First-principles data

formula; symmetry; theory; result
SrZnIn6; P4/mmm; r²SCAN; "bare conduction-electron plasma energy E_p 5.12 eV; minimum unscreened ħω_p over polarizations 3.32 eV; lowest plasmon excitation energy 10.97 eV; Q_LSP (−ε′/ε″) at 633 nm 0.34; solar absorptance of an opaque sample 30 %; light transmittance τ_v of a 10 nm layer 17 %"
C12H24Cl2CuMn2N4O8; P-1; r2SCAN+rVV10; "K/μ 2.02; longitudinal sound velocity 4.03 km/s; transverse elastic wave velocity v_t 2.20 km/s; average sound speed v_avg 2.45 km/s; Debye characteristic temperature 345 K; κ_ph,min 1.0 W/m·K"
Co5Rh; C2/m; r²SCAN; K_0 210 GPa
HfPd14Cu; P4/mmm; r²SCAN; "Hf-site V_zz -3.74 ×10²¹ V/m²; Hf quadrupolar asymmetry parameter η_Q 0.00; Hf quadrupolar coupling magnitude 305 MHz; position of the highest-frequency peak in the hafnium NQR spectrum 65.4 MHz; Cu-site V_zz 0.83 ×10²¹ V/m²; Cu quadrupolar asymmetry parameter η_Q 0.00"
CsLiTcBr6; P312; r2SCAN+rVV10 shifted to the HSE06 gap; "RI at 589 nm (polarization ⊥ c) 2.06; index of refraction along c at a wavelength of 589 nm 2.00"
Pd5CuZn2; Pbam; r²SCAN; "interband ε_2 at 3 eV 11; interband ε_2 at 5 eV 5.5"
Ti5Nb2Mo4; P-1; r²SCAN; "Nb-site V_zz -2.14 ×10²¹ V/m²; Nb quadrupolar asymmetry parameter η_Q 0.62; Nb quadrupolar coupling magnitude 16.5 MHz; position of the highest-frequency peak in the niobium NQR spectrum 2.67 MHz"
K4ScPa3Te8; R-3m; r2SCAN+rVV10; largest local spin moment inside an integration sphere 1.45 Bohr magnetons
Ni(H3PO4)2(H2PO4)2; P-1; r2SCAN+U+rVV10; "shortest H–O distance 0.98 Å; shortest P–O distance 1.51 Å; shortest Ni–O distance 2.04 Å"
NbV5Mo2; I4/mmm; r²SCAN; "average QTAIM atomic volume of Nb 16.7 Å^3; average QTAIM atomic volume of V 12.2 Å^3; average QTAIM atomic volume of Mo 19.1 Å^3"
CsYbCoO3; Cmcm; r2SCAN+U; cell volume per atom 17.7 Å3/atom
Mn2Pd6Ag; C2/m; r²SCAN; "per-atom electron population of the occupied Mn(3d) states 5.4; barycentre of the filled part of the Mn 3d band referenced to the Fermi energy -3.06 eV; per-atom electron population of the occupied Pd(4d) states 9.4; barycentre of the filled part of the Pd 4d band referenced to the Fermi energy -2.53 eV; per-atom electron population of the occupied Ag(4d) states 9.8; barycentre of the filled part of the Ag 4d band referenced to the Fermi energy -4.69 eV"